Calculated properties

Al$_3$PdTaTi in Amm2 by vdW-DF3-opt1 => density of states within about 0.2 eV of the Fermi level 0.464 states/eV per atom
N$_4$Sc$_4$Ti in I4/m by PBEsol => density of states within about 0.2 eV of the Fermi level 0.372 states/eV per atom, shear modulus (Hill average) 128.6 GPa, Young's modulus (Hill average) 311.4 GPa, elastic constant C11 354.3 GPa, elastic constant C12 85.53 GPa, elastic constant C13 93.54 GPa
Ti$_4$Zn in I4/mmm, biaxially strained by -1.2% in the (100) plane by HSE06 => density of states within about 0.2 eV of the Fermi level 0.733 states/eV per atom, energy relative to the unstrained cell 3.756 meV/atom, mean in-plane stress, positive in tension -3.193 GPa
NiMgGe in P4/nmm by PBEsol => density of states within about 0.2 eV of the Fermi level 0.577 states/eV per atom, Drude plasma energy (mean over directions) 5.800 eV, Drude plasma energy (in the basal plane) 5.943 eV, Drude plasma energy (along c) 5.504 eV, resistivity times mean free path, ρλ (mean over directions) 8.977 10⁻¹⁶ Ω m², resistivity times mean free path, ρλ (in the basal plane) 8.194 10⁻¹⁶ Ω m²
Cu$_2$In$_3$Sc in P6/mmm by r²SCAN => density of states within about 0.2 eV of the Fermi level 0.344 states/eV per atom
NiRuTa$_2$ in P4/mmm by HSE06 => density of states within about 0.2 eV of the Fermi level 0.623 states/eV per atom, mean Fermi velocity 6.120 10⁵ m/s, shear modulus (Hill average) 66.46 GPa, Young's modulus (Hill average) 183.0 GPa, elastic constant C11 294.1 GPa, elastic constant C12 223.9 GPa
PPbSr in P4/nmm, P = 1.5 GPa by PBEsol => density of states within about 0.2 eV of the Fermi level 0.255 states/eV per atom
VCoGe in P63/mmc, -2.4% biaxial strain in the (0001) plane, other dimensions held by vdW-DF3-opt1 (remark: doubtful: the average over energy may be far from the value at the Fermi level itself, and can even change the other way) => density of states within about 0.2 eV of the Fermi level 0.995 states/eV per atom
Mo$_6$Ta in R$\bar{3}$m, +2% biaxial (0001) strain at constant perpendicular cell length by HSE06 => density of states within about 0.2 eV of the Fermi level 0.348 states/eV per atom, energy relative to the unstrained cell 23.80 meV/atom, mean in-plane stress, positive in tension 11.57 GPa
Cr$_5$Ti in C2/m by BLYP => density of states within about 0.2 eV of the Fermi level 0.726 states/eV per atom
MoCr8 in I4/mmm by vdW-DF-cx => density of states within about 0.2 eV of the Fermi level 0.715 states/eV per atom
scandium monoselenide in P6$_3$/mmc by rSCAN => density of states within about 0.2 eV of the Fermi level 0.470 states/eV per atom
Co$_5$Hf in Cmmm by PBEsol => density of states within about 0.2 eV of the Fermi level 0.881 states/eV per atom, spin polarisation near the Fermi level -44.09 %, shear modulus (Hill average) 96.19 GPa, Young's modulus (Hill average) 250.4 GPa, largest spin moment on one atom 1.366 μB, Poisson's ratio (Hill average) 0.302
SnGe5 in Imm2, +4.5% biaxial strain in the (010) plane, other dimensions held by PBEsol => density of states within about 0.2 eV of the Fermi level 0.082 states/eV per atom, energy relative to the unstrained cell 41.70 meV/atom, mean in-plane stress, positive in tension 5.376 GPa
In$_4$N$_3$Sb in P3m1 by HSEsol+SOC => density of states within about 0.2 eV of the Fermi level 0.163 states/eV per atom
RhV$_8$ in I4/mmm by MS-PBEl => density of states within about 0.2 eV of the Fermi level 1.140 states/eV per atom
HfS$_3$SeV in P3m1 by MGGAC => density of states within about 0.2 eV of the Fermi level 0.227 states/eV per atom, spin polarisation near the Fermi level 88.98 %, largest spin moment on one atom 1.405 μB
PdRh$_2$ in P$\bar{3}$m1 by HSE06 => density of states within about 0.2 eV of the Fermi level 1.105 states/eV per atom, mean Fermi velocity 4.509 10⁵ m/s
AlNbNi$_2$ in P4/mmm, lattice parameters set to NbPd$_2$Al values by HSE06 => density of states within about 0.2 eV of the Fermi level 0.603 states/eV per atom, mean Fermi velocity 4.739 10⁵ m/s
HfHgTe$_2$ in P3m1 by r²SCAN => density of states within about 0.2 eV of the Fermi level 0.124 states/eV per atom
BTaTe in R$\bar{3}$m by r²SCAN+D3(BJ) => density of states within about 0.2 eV of the Fermi level 0.152 states/eV per atom
L10 AuCu, under uniaxial strain of +1% in the [100] direction by r²SCAN => density of states within about 0.2 eV of the Fermi level 0.277 states/eV per atom, mean Fermi velocity 10.05 10⁵ m/s, uniaxial stress, positive in tension 0.382 GPa
Ba$_2$InSi$_3$ in Cm, lattice parameters set to Ba$_2$InGa$_3$ values by r²SCAN => density of states within about 0.2 eV of the Fermi level 0.486 states/eV per atom
B$_2$Co$_2$La in I4/mmm, P = 6 GPa by optB88-vdW => density of states within about 0.2 eV of the Fermi level 0.423 states/eV per atom
CoFeSi$_2$Sr in I$\bar{4}$m2 by rSCAN => density of states within about 0.2 eV of the Fermi level 0.571 states/eV per atom
C$_2$Ti$_3$ in R$\bar{3}$c, lattice parameters set to Mo$_3$C$_2$ values by PBEsol => density of states within about 0.2 eV of the Fermi level 0.589 states/eV per atom
GeTiV in I4/mmm, under uniaxial strain of +0.5% in the [100] direction by r²SCAN+SOC => density of states within about 0.2 eV of the Fermi level 0.520 states/eV per atom
Pd$_5$V in Cmmm by r²SCAN => density of states within about 0.2 eV of the Fermi level 0.976 states/eV per atom, spin polarisation near the Fermi level 49.24 %, largest spin moment on one atom 1.647 μB
Hg$_4$S$_2$SeTe in Cm by MS0 => density of states within about 0.2 eV of the Fermi level 0.266 states/eV per atom
Ag$_2$SbSn in Fm$\bar{3}$m by LDA => density of states within about 0.2 eV of the Fermi level 0.329 states/eV per atom, mean Fermi velocity 11.79 10⁵ m/s
NbRh in P4/mmm by HSE06 => density of states within about 0.2 eV of the Fermi level 0.686 states/eV per atom, mean Fermi velocity 7.195 10⁵ m/s
L10 MnNi in P4/mmm by SOGGA11 => density of states within about 0.2 eV of the Fermi level 0.804 states/eV per atom, mean Fermi velocity 3.306 10⁵ m/s, spin polarisation near the Fermi level -56.27 %, largest spin moment on one atom 3.528 μB